DFT (r2SCAN) run on CaNi6Ga4 [P-6m2, #187] (remark: metallic, and in good metals electrons carry most of the heat) finished: K/μ = 2.77, speed of sound (longitudinal) = 5.24 km/s, transverse wave speed c_T = 2.59 km/s, average sound velocity = 2.90 km/s, Debye temperature (Θ_D) = 362 K, κ_min = 1.0 W m⁻¹ K⁻¹
r²SCAN+rVV10 run on RbKPdSe2 [Imm2, #44] finished: m_e* = 0.65 m_e